Simulation summary

vdW-DF-C09 gives Ba$_{2}$AlTaO$_{6}$ in P4/mmm (biaxial ε$_{∥}$ = +2%, (100) plane) a mean electron effective mass of 0.41 m_e.
PBEsol gives LaTa$_{3}$O$_{9}$ in C2/m ([001] axis strained uniaxially by +0.8%) (remark: doubtful) a mean electron effective mass of 0.46 m_e.